Simulation summary

Mg2Au4Zn (C2/m) was studied in r2SCAN, where its average volume per atom equals 18.5 Å³/atom. Ba7La (Fm-3m) was studied in r2SCAN, where its nearest-neighbour spacing d(Ba–Ba) equals 4.43 Å and its distance between the nearest barium and lanthanum atoms equals 4.43 Å. SrHf4(PO4)6 (R-3) was studied in r2SCAN, where its average QTAIM atomic volume of Sr equals 19.1 Å^3, its average QTAIM atomic volume of Hf equals 9.9 Å^3, its average QTAIM atomic volume of P equals 2.7 Å^3 and its average QTAIM atomic volume of O equals 16.8 Å^3. Within r2SCAN+rVV10, C8H16N6NiO4 (P21/c) is found to have a conduction-band density-of-states effective mass of 21 m₀, an electron effective density of states (Nc) at 300 K of 2.4e+21 cm^-3, an energy separation to the next conduction band of 0.00 eV, a density of states effective mass of holes of 21 m₀, a valence-band effective DOS at 300 K of 2.5e+21 cm^-3 and an energy separation ΔE to the next valence band of 0.00 eV.